| Crystal | Symmetry | Functional | Mean distance from Cd to its 13 nearest neighbours [Å] |
|---|---|---|---|
| Sc2Mn3Zn2Cd2 | Fmm2, #42 | r2SCAN | 2.923 |